baddeleyite-type HfO2, Nb–Si defect pair (Nb_Hf–Si_Hf), charge 0, spin 1/2, about C1 symmetry, nucleus: Hf with 7 O at 2.06 to 2.24 Å, 3.42 Å from the atom with the most spin by PBEsol on HSE06 geometries (remark: hardly checked against measurements for such a metal; the isotropic part lacks core polarization) => isotropic ¹⁷⁷Hf hyperfine coupling a 24.6 MHz, axial ¹⁷⁷Hf hyperfine coupling b (A∥ = a + 2b) -0.45 MHz